{"formula": "amorphous ternary oxide containing indium and gallium in a mole ratio of 1 to 5", "case": "O atom (bonded to 1 In and 2 Ga; 3.96 Å from the defect) at an O vacancy holding one H (charge -1; as H on metal; the missing O was bonded to 3 Ga; nearest metals Ga at 1.8 Å, Ga at 1.8 Å, Ga at 2.6 Å, Ga at 3.4 Å and Ga at 3.5 Å)", "xc": "LAK on r2SCAN geometries", "remark": "such values missed their lab check; a learned potential made the glass; metals trap two of the electrons, and in HSE06 such forms are almost never as stable as charge +1; includes a lasting rearrangement of the glass", "¹⁷O QCC (C_Q) [MHz]": 4.78}
{"formula": "amorphous In-Ga-Zn-O (In:Ga:Zn = 5:1:3)", "case": "O atom (bonded to 2 In and 2 Zn at 1.93 to 2.26 Å), pristine structure from quench run 5", "xc": "r²SCAN", "remark": "such values missed their lab check; a learned potential made the glass", "¹⁷O QCC (C_Q) [MHz]": 2.59, "EFG asymmetry parameter η": 0.75}
{"formula": "amorphous ternary oxide containing gallium and zinc in a mole ratio of 2 to 1", "case": "O atom (bonded to 3 Ga at 1.84 to 2.00 Å), pristine structure from quench run 8", "xc": "r²SCAN", "remark": "such values missed their lab check; a learned potential made the glass", "¹⁷O QCC (C_Q) [MHz]": 4.37, "EFG asymmetry parameter η": 0.50}
{"formula": "amorphous In-Ga-Zn-O (In:Ga:Zn = 1:3:2)", "case": "O atom (bonded to 2 Ga; 3.26 Å from the defect) at an O vacancy (charge +2; the missing O was bonded to 2 In and 1 Ga; nearest metals In at 2.2 Å, Ga at 2.8 Å, In at 3.0 Å, Zn at 3.2 Å and Ga at 3.3 Å)", "xc": "LAK on r2SCAN geometries", "remark": "such values missed their lab check; a learned potential made the glass", "¹⁷O QCC (C_Q) [MHz]": -4.89}
{"formula": "amorphous In-Ga-Zn oxide (In:Ga:Zn = 1:2:1)", "case": "O atom (bonded to 2 Ga and 1 Zn at 1.85 to 1.96 Å), defect-free, quenched sample 8", "xc": "HSE06 on r2SCAN geometries", "remark": "such values missed their lab check; a learned potential made the glass", "¹⁷O QCC (C_Q) [MHz]": 5.73}
{"formula": "amorphous ternary oxide containing indium and gallium in a mole ratio of 3 to 1", "case": "O atom (bonded to 4 In at 2.15 to 2.35 Å), pristine structure from quench run 5", "xc": "r²SCAN", "remark": "such values missed their lab check; a learned potential made the glass", "¹⁷O QCC (C_Q) [MHz]": 1.94, "EFG asymmetry parameter η": 0.54}
{"formula": "amorphous ternary oxide containing indium and gallium in a mole ratio of 1 to 1", "case": "O atom (bonded to 2 In and 1 Ga at 1.91 to 2.13 Å), pristine structure from quench run 5", "xc": "HSE06 on r2SCAN geometries", "remark": "such values missed their lab check; a learned potential made the glass", "¹⁷O QCC (C_Q) [MHz]": 6.19}
{"formula": "amorphous ternary oxide containing indium and zinc in a mole ratio of 2 to 1", "case": "O atom (bonded to 1 In and 3 Zn; 3.63 Å from the defect) at an O vacancy (charge +2; the missing O was bonded to 2 In and 1 Zn; nearest metals Zn at 1.5 Å, In at 2.1 Å, Zn at 2.7 Å, In at 2.9 Å and Zn at 3.1 Å)", "xc": "HSE06 on r2SCAN geometries", "remark": "such values missed their lab check; a learned potential made the glass", "¹⁷O QCC (C_Q) [MHz]": -2.31}
{"formula": "amorphous In2O3", "case": "O atom (bonded to 4 In; 3.05 Å from the defect) at interstitial H (charge +1; as a hydroxyl; nearest metals In at 2.4 Å, In at 2.7 Å, In at 2.8 Å, In at 2.9 Å and In at 3.7 Å)", "xc": "r²SCAN", "remark": "such values missed their lab check; a learned potential made the glass", "¹⁷O QCC (C_Q) [MHz]": -4.07, "EFG asymmetry parameter η": 0.53}
{"formula": "amorphous In-Ga-Zn-O (In:Ga:Zn = 3:1:1)", "case": "O atom (bonded to 2 In, 1 Ga and 1 Zn at 1.97 to 2.35 Å), pristine structure from quench run 6", "xc": "r²SCAN", "remark": "such values missed their lab check; a learned potential made the glass", "¹⁷O QCC (C_Q) [MHz]": -4.17, "EFG asymmetry parameter η": 0.70}
{"formula": "amorphous ternary oxide containing indium and zinc in a mole ratio of 1 to 2", "case": "O atom (bonded to 4 Zn; to 1 In and 2 Zn without the defect; 2.80 Å from the defect) at interstitial H (charge -1; as a hydroxyl; nearest metals Zn at 2.2 Å, Zn at 2.4 Å, Zn at 2.5 Å, In at 2.7 Å and In at 2.7 Å)", "xc": "LAK on r2SCAN geometries", "remark": "such values missed their lab check; a learned potential made the glass; metals trap two of the electrons, and in HSE06 such forms are almost never as stable as charge +1; includes a lasting rearrangement of the glass", "¹⁷O QCC (C_Q) [MHz]": 2.44}
{"formula": "low-density a-InGaZnO4 (ρ = 5.24 g/cm³)", "case": "O atom (bonded to 2 Ga and 1 Zn; 2.99 Å from the defect) at an O vacancy holding two H (charge 0; as two H on metals; the missing O was bonded to 1 In, 1 Ga and 1 Zn; nearest metals Ga at 1.7 Å, Zn at 2.0 Å, In at 2.6 Å, Zn at 3.0 Å and In at 3.6 Å)", "xc": "LAK on r2SCAN geometries", "remark": "such values missed their lab check; a learned potential made the glass; includes a lasting rearrangement of the glass", "¹⁷O QCC (C_Q) [MHz]": 4.54}
{"formula": "amorphous In-Ga-Zn-O (In:Ga:Zn = 1:3:6)", "case": "O atom (bonded to 1 Ga and 3 Zn; 3.36 Å from the defect) at an O vacancy (charge +2; the missing O was bonded to 4 Zn; nearest metals Zn at 2.4 Å, Zn at 2.8 Å, Zn at 3.0 Å, Zn at 3.1 Å and Ga at 3.6 Å)", "xc": "HSE06 on r2SCAN geometries", "remark": "such values missed their lab check; a learned potential made the glass; includes a lasting rearrangement of the glass", "¹⁷O QCC (C_Q) [MHz]": 3.04}
{"formula": "amorphous In-Ga-Zn-O (In:Ga:Zn = 4:1:1)", "case": "O atom (bonded to 3 In; to 3 In and 1 Zn without the defect; 2.28 Å from the defect) at an O vacancy (charge +2; the missing O was bonded to 3 In; nearest metals In at 2.3 Å, In at 2.4 Å, In at 2.8 Å, In at 3.6 Å and In at 3.6 Å)", "xc": "r²SCAN", "remark": "such values missed their lab check; a learned potential made the glass; includes a lasting rearrangement of the glass", "¹⁷O QCC (C_Q) [MHz]": 4.45, "EFG asymmetry parameter η": 0.76}
{"formula": "amorphous ternary oxide containing indium and gallium in a mole ratio of 2 to 1", "case": "O atom (bonded to 3 In and 1 Ga; 2.71 Å from the defect) at interstitial H (charge -1; as H on metal; nearest metals Ga at 1.7 Å, In at 2.2 Å, In at 2.8 Å, Ga at 2.9 Å and Ga at 3.1 Å)", "xc": "HSE06 on r2SCAN geometries", "remark": "such values missed their lab check; a learned potential made the glass; the structure isn't a minimum in HSE06; usually not the lowest form at this charge", "¹⁷O QCC (C_Q) [MHz]": -3.34}
{"formula": "amorphous ternary oxide containing indium and gallium in a mole ratio of 1 to 2", "case": "O atom (bonded to 2 In and 2 Ga at 1.94 to 2.36 Å), pristine structure from quench run 7", "xc": "r²SCAN", "remark": "such values missed their lab check; a learned potential made the glass; the sign means little, as η is near 1", "¹⁷O QCC (C_Q) [MHz]": -2.31, "EFG asymmetry parameter η": 0.93}
{"formula": "amorphous In-Ga-Zn-O (In:Ga:Zn = 1:4:1)", "case": "O atom (bonded to 1 In and 2 Ga; 2.43 Å from the defect) at an O vacancy (charge +2; the missing O was bonded to 3 Ga; nearest metals Ga at 1.6 Å, Ga at 2.3 Å, Ga at 3.0 Å, Ga at 3.2 Å and Ga at 3.3 Å)", "xc": "LAK on r2SCAN geometries", "remark": "such values missed their lab check; a learned potential made the glass; includes a lasting rearrangement of the glass; the sign means little, as η is near 1", "¹⁷O QCC (C_Q) [MHz]": -5.76}
{"formula": "amorphous In-Ga-Zn-O (In:Ga:Zn = 5:1:6)", "case": "O atom (bonded to 1 In and 3 Zn; 3.24 Å from the defect) at an O vacancy holding two H (charge 0; as two H on metals; the missing O was bonded to 1 In and 2 Zn; nearest metals Zn at 1.9 Å, In at 2.1 Å, Zn at 2.1 Å, Zn at 2.8 Å and Zn at 3.0 Å)", "xc": "HSE06 on r2SCAN geometries", "remark": "such values missed their lab check; a learned potential made the glass; includes a lasting rearrangement of the glass; the sign means little, as η is near 1", "¹⁷O QCC (C_Q) [MHz]": -1.51}
{"formula": "amorphous In-Zn oxide (In:Zn = 1:3)", "case": "O atom (neighbours Zn at 1.89 Å (which has 4 O), Zn at 1.94 Å (3 O), In at 2.08 Å (5 O); 2.73 Å from the defect) at an O vacancy with one H 3.0 Å away (charge -1; as H on metal; the missing O was bonded to 1 In and 3 Zn; the metals nearest to the vacant site are Zn at 1.4 Å, Zn at 1.5 Å, In at 2.1 Å, Zn at 2.5 Å and Zn at 3.2 Å)", "xc": "LAK on r2SCAN geometries", "remark": "such values missed their lab check; a learned potential made the glass; it may ionize in a larger cell; metals trap two of the electrons, and in HSE06 such forms are almost never as stable as charge +1", "¹⁷O QCC (C_Q) [MHz]": 4.18, "EFG asymmetry parameter η": 0.50}
{"formula": "amorphous ternary oxide containing gallium and zinc in a mole ratio of 1 to 1", "case": "O atom (bonded to 1 Ga and 3 Zn; 2.77 Å from the defect) at interstitial H (charge +1; as a hydroxyl; nearest metals Zn at 2.3 Å, Ga at 2.3 Å, Zn at 2.4 Å, Ga at 2.6 Å and Ga at 2.6 Å)", "xc": "LAK on r2SCAN geometries", "remark": "such values missed their lab check; a learned potential made the glass", "¹⁷O QCC (C_Q) [MHz]": -3.24}
{"formula": "amorphous In-Ga-Zn-O (In:Ga:Zn = 3:2:1)", "case": "O atom (bonded to 1 In and 2 Ga; 2.75 Å from the defect) at interstitial H (charge -1; as H on metal; nearest metals In at 1.8 Å, Ga at 2.0 Å, Zn at 2.0 Å, Ga at 2.8 Å and Ga at 3.1 Å)", "xc": "LAK on r2SCAN geometries", "remark": "such values missed their lab check; a learned potential made the glass; usually not the lowest form at this charge", "¹⁷O QCC (C_Q) [MHz]": 5.93}
{"formula": "amorphous In-Ga-Zn-O (In:Ga:Zn = 2:3:1)", "case": "O atom (bonded to 2 Ga and 1 Zn; 2.51 Å from the defect) at an O vacancy holding two H (charge 0; as two H on metals; the missing O was bonded to 1 In, 2 Ga and 1 Zn; nearest metals Ga at 2.0 Å, Ga at 2.2 Å, In at 2.3 Å, Zn at 2.8 Å and Ga at 3.4 Å)", "xc": "HSE06 on r2SCAN geometries", "remark": "such values missed their lab check; a learned potential made the glass", "¹⁷O QCC (C_Q) [MHz]": 4.78}
{"formula": "amorphous ternary oxide containing indium and zinc in a mole ratio of 5 to 1", "case": "O atom (bonded to 4 In; to 3 In without the defect; 3.94 Å from the defect) at an O vacancy (charge +2; the missing O was bonded to 4 In; nearest metals In at 2.1 Å, In at 2.4 Å, In at 2.6 Å, In at 3.1 Å and In at 3.1 Å)", "xc": "r²SCAN", "remark": "such values missed their lab check; a learned potential made the glass", "¹⁷O QCC (C_Q) [MHz]": -2.28, "EFG asymmetry parameter η": 0.66}
{"formula": "amorphous In-Ga-Zn-O (In:Ga:Zn = 4:2:3)", "case": "O atom (bonded to 3 In and 1 Ga; 2.70 Å from the defect) at an O vacancy holding one H (charge -1; as H on metal; the missing O was bonded to 2 In and 1 Ga; nearest metals In at 1.8 Å, In at 1.8 Å, Ga at 2.1 Å, In at 3.1 Å and Ga at 3.2 Å)", "xc": "LAK on r2SCAN geometries", "remark": "such values missed their lab check; a learned potential made the glass; it may ionize in a larger cell; metals trap two of the electrons, and in HSE06 such forms are almost never as stable as charge +1", "¹⁷O QCC (C_Q) [MHz]": -2.32}
{"formula": "Ga2O3 in the amorphous phase", "case": "O atom (bonded to 3 Ga at 1.87 to 1.93 Å) (the 2nd highest in coupling of 3 such), pristine structure from quench run 8", "xc": "HSE06 on r2SCAN geometries", "remark": "such values missed their lab check; a learned potential made the glass", "¹⁷O QCC (C_Q) [MHz]": 3.75}
{"formula": "amorphous ternary oxide containing gallium and zinc in a mole ratio of 1 to 2", "case": "O atom (bonded to 2 Ga and 1 Zn; 2.82 Å from the defect) at an O vacancy holding one H (charge +1; as H on metal; the missing O was bonded to 3 Ga; nearest metals Ga at 1.8 Å, Ga at 1.9 Å, Ga at 2.5 Å, Zn at 3.4 Å and Zn at 3.6 Å)", "xc": "HSE06 on r2SCAN geometries", "remark": "such values missed their lab check; a learned potential made the glass; includes a lasting rearrangement of the glass", "¹⁷O QCC (C_Q) [MHz]": 6.39}
{"formula": "amorphous ternary oxide containing gallium and zinc in a mole ratio of 5 to 1", "case": "O atom (bonded to 2 Ga and 1 Zn; 2.52 Å from the defect) at an O vacancy with one H 2.4 Å away (charge -1; as H on metal; the missing O was bonded to 3 Ga; the metals nearest to the vacant site are Ga at 1.5 Å, Ga at 1.7 Å, Ga at 2.1 Å, Ga at 3.1 Å and Zn at 3.4 Å)", "xc": "HSE06 on r2SCAN geometries", "remark": "such values missed their lab check; a learned potential made the glass; metals trap two of the electrons", "¹⁷O QCC (C_Q) [MHz]": 5.54}
{"formula": "amorphous In-Ga-Zn oxide (In:Ga:Zn = 10:1:1)", "case": "O atom (bonded to 4 In; 3.31 Å from the defect) at an O vacancy (charge +2; the missing O was bonded to 3 In and 1 Ga; nearest metals Ga at 2.0 Å, In at 2.3 Å, In at 2.4 Å, In at 2.9 Å and In at 3.5 Å)", "xc": "HSE06 on r2SCAN geometries", "remark": "such values missed their lab check; a learned potential made the glass; includes a lasting rearrangement of the glass", "¹⁷O QCC (C_Q) [MHz]": -2.79}
{"formula": "amorphous ternary oxide containing gallium and zinc in a mole ratio of 1 to 5", "case": "O atom (bonded to 1 Ga and 3 Zn; 3.21 Å from the defect) at an O vacancy with one H 2.6 Å away (charge -1; as H on metal; the missing O was bonded to 1 Ga and 2 Zn; the metals nearest to the vacant site are Zn at 1.4 Å, Zn at 1.5 Å, Zn at 1.8 Å, Ga at 2.5 Å and Zn at 2.9 Å)", "xc": "LAK on r2SCAN geometries", "remark": "such values missed their lab check; a learned potential made the glass; it may ionize in a larger cell; metals trap two of the electrons, and in HSE06 such forms are almost never as stable as charge +1", "¹⁷O QCC (C_Q) [MHz]": -3.96}
{"formula": "amorphous In-Ga-Zn-O (In:Ga:Zn = 3:1:2)", "case": "O atom (bonded to 1 In, 1 Ga and 2 Zn; to 1 In, 1 Ga and 1 Zn without the defect; 3.69 Å from the defect) at an O vacancy holding one H (charge -1; as H on metal; the missing O was bonded to 1 In and 2 Zn; nearest metals Zn at 1.8 Å, In at 1.9 Å, Zn at 1.9 Å, In at 3.1 Å and Ga at 3.5 Å)", "xc": "r²SCAN", "remark": "such values missed their lab check; a learned potential made the glass; it may ionize in a larger cell; metals trap two of the electrons, and in HSE06 such forms are almost never as stable as charge +1", "¹⁷O QCC (C_Q) [MHz]": 3.99, "EFG asymmetry parameter η": 0.51}